Simulation summary

With rev-vdW-DF2//r2SCAN+rVV10, we obtain for the reaction Co(C5H5)(CO)* → Co(C5H5)* + CO* (further dissociation; following CoCp(CO)2 → Co(C5H5)(CO)* + CO*; the grafted Co is bonded to three Ir of the surface) on uncovered Ir(111) surface (lateral cell area of 1.02 nm²) (remark: not checked against measurements; a structure isn't fully relaxed; other bonds change too; the saddle may be that of another motion) an activation barrier (from the start of the path) of 0.06 eV and an overall barrier (largest rise from any state to a later one) of 0.06 eV.